Computed values

CdIn2Te3Se (space group P1); r²SCAN+rVV10; mass per unit volume: 5.67 g/cm^3; ΔE vs. competing phases: 7 meV per atom; cohesive energy of the solid: 2.93 eV atom⁻¹
rock-salt lead monoselenide (space group Fm-3m); r²SCAN+rVV10; mass per unit volume: 8.21 g/cm^3; ΔE vs. competing phases: -358 meV per atom; cohesive energy of the solid: 3.57 eV atom⁻¹; vs lab value: density 8.1 g/cm³ (300 K), cohesive energy 523 kJ/mol (heats of formation)
Ti4CuGe (space group I422); r2SCAN; mass per unit volume: 5.68 g/cm^3; cohesive energy of the solid: 4.73 eV atom⁻¹; DOS(EF): 0.885 per eV per atom
CsLuO2 (space group I-42d); r2SCAN; mass per unit volume: 6.25 g/cm^3; ΔE vs. competing phases: 19 meV per atom; cohesive energy of the solid: 5.52 eV atom⁻¹; vs lab value: CsLuO2 (phase not stated): density 7.8 g/cm³
Pd2As (space group Fm-3m); PBEsol; mass per unit volume: 9.65 g/cm^3; DOS(EF): 0.67 per eV per atom; vs lab value: Pd2As (α): density 10.54 g/cm³ (X-ray density)
sodium tetrachlorogallate (space group I-42m); r²SCAN+rVV10; mass per unit volume: 2.51 g/cm^3; ΔE vs. competing phases: 21 meV per atom; cohesive energy of the solid: 3.24 eV atom⁻¹
silver diphosphide (space group P2_1/c); r2SCAN; mass per unit volume: 4.96 g/cm^3; ΔE vs. competing phases: 0 meV per atom; cohesive energy of the solid: 3.26 eV atom⁻¹; vs lab value: density 5.01 g/cm³
goethite (FeO(OH)) (space group Pnma); r2SCAN; mass per unit volume: 4.26 g/cm^3; ΔE vs. competing phases: 2 meV per atom; cohesive energy of the solid: 4.62 eV atom⁻¹; vs lab value: density 4.37 g/cm³ (goethite)
Mg5Ti2Si2C (space group P-3m1); r2SCAN; mass per unit volume: 2.71 g/cm^3; ΔE vs. competing phases: 155 meV per atom; cohesive energy of the solid: 3.75 eV atom⁻¹; DOS(EF): 0.36 per eV per atom
NbMoCo (space group Fmmm); r2SCAN; mass per unit volume: 9.41 g/cm^3; ΔE vs. competing phases: 116 meV per atom; cohesive energy of the solid: 5.58 eV atom⁻¹; DOS(EF): 0.98 per eV per atom
Ga2Nb3Br9 (space group C2/m); r²SCAN+rVV10; mass per unit volume: 4.89 g/cm^3; ΔE vs. competing phases: 75 meV per atom; cohesive energy of the solid: 3.75 eV atom⁻¹
RaBeCl4 (space group C2/m); r²SCAN+rVV10; mass per unit volume: 3.83 g/cm^3; cohesive energy of the solid: 4.15 eV atom⁻¹
thallium arsenic selenide (space group R3m); r²SCAN+rVV10; mass per unit volume: 7.63 g/cm^3; ΔE vs. competing phases: -24 meV per atom; cohesive energy of the solid: 2.97 eV atom⁻¹; vs lab value: density 7.83 g/cm³
ordered Sr0.75Ca0.25Tl3 (space group Im-3m); r2SCAN; mass per unit volume: 9.63 g/cm^3; ΔE vs. competing phases: 24 meV per atom; cohesive energy of the solid: 2.33 eV atom⁻¹; DOS(EF): 0.56 per eV per atom
α-germanium(II) telluride (space group R3m); r²SCAN+rVV10; mass per unit volume: 6.12 g/cm^3; cohesive energy of the solid: 3.33 eV atom⁻¹; vs lab value: density 6.14 g/cm³, cohesive energy 589 kJ/mol (heats of formation)
In3SbSe2 (space group P3m1); r²SCAN+rVV10; mass per unit volume: 5.54 g/cm^3; ΔE vs. competing phases: 82 meV per atom; cohesive energy of the solid: 3.11 eV atom⁻¹; DOS(EF): 0.05 per eV per atom
NaSrHg2Pb2 (space group P-6m2); PBE; mass per unit volume: 8.47 g/cm^3; ΔE vs. competing phases: 25 meV per atom; cohesive energy of the solid: 1.81 eV atom⁻¹; DOS(EF): 0.43 per eV per atom
Ba2SrWO6 (space group Fm-3m); r2SCAN; mass per unit volume: 6.68 g/cm^3; ΔE vs. competing phases: 23 meV per atom; cohesive energy of the solid: 6.06 eV atom⁻¹
ReBe3 (space group Pm-3m); r2SCAN; mass per unit volume: 9.23 g/cm^3; ΔE vs. competing phases: 138 meV per atom; cohesive energy of the solid: 4.91 eV atom⁻¹; DOS(EF): 0.33 per eV per atom
Mg2Ga2H (space group Amm2); r2SCAN; mass per unit volume: 3.86 g/cm^3; cohesive energy of the solid: 2.31 eV atom⁻¹; DOS(EF): 0.231 per eV per atom
Pa3Ru6Ga5 (space group Immm); r2SCAN; mass per unit volume: 11.34 g/cm^3; cohesive energy of the solid: 5.46 eV atom⁻¹; DOS(EF): 0.529 per eV per atom
Mg2Ni3Ge (space group R-3m); r2SCAN; mass per unit volume: 6.12 g/cm^3; ΔE vs. competing phases: -56 meV per atom; cohesive energy of the solid: 3.90 eV atom⁻¹; DOS(EF): 0.38 per eV per atom
KBaSeCl (space group R3m); vdW-DF-cx; mass per unit volume: 3.52 g/cm^3; ΔE vs. competing phases: 82 meV per atom
Ti4Ir3Al (space group Im-3m); PBE; mass per unit volume: 10.75 g/cm^3; ΔE vs. competing phases: 125 meV per atom; cohesive energy of the solid: 6.47 eV atom⁻¹; DOS(EF): 1.46 per eV per atom